[MS-PBEl] nickel cobalt germanide (NiCo6Ge) (space group P-6m2, #187): DOS near E_F (about ±0.2 eV) = 0.642 states/eV per atom, electron spin polarization in an energy window around E_F = -47.65 %, largest atomic spin magnetic moment = 1.724 μB
[HSE] Mg2HfZrSb4 (space group P2/m): DOS near E_F (about ±0.2 eV) = 0.179 states/eV per atom